First-principles data

At the GGA-PBEsol level, WRh3 [Pm-3m] shows an electronic DOS in a window of about ±0.2 eV centered on the Fermi energy of 0.738 states/eV per atom, a Fermi-surface average of v_F of 3.881 10⁵ m/s, a VRH shear modulus G of 177.1 GPa, an aggregate Young's modulus Y (VRH) of 448.5 GPa, an elastic constant C11 of 503.2 GPa and an elastic constant C12 of 227.5 GPa.
At the GGA-PBEsol level, orthorhombic In₂PdSc (001) [Cmcm, orthorhombic] (14.5 Å thick) shows an electronic DOS in a window of about ±0.2 eV centered on the Fermi energy of 0.490 states/eV per atom.
At the GGA-PBEsol level, a thin film exposing the (010) face of AlAg₂Mn₂S₆ (around 10 Å in thickness, indices relative to the ordered structure's axes) shows an electronic DOS in a window of about ±0.2 eV centered on the Fermi energy of 0.473 states/eV per atom, a near-E_F spin polarization of -16.15 % and a maximum local spin moment of 3.075 Bohr magnetons.
At the HISS level, rhombohedral AlTi [R3̄m, rhombohedral] shows an electronic DOS in a window of about ±0.2 eV centered on the Fermi energy of 0.635 states/eV per atom and a Fermi-surface average of v_F of 4.577 10⁵ m/s.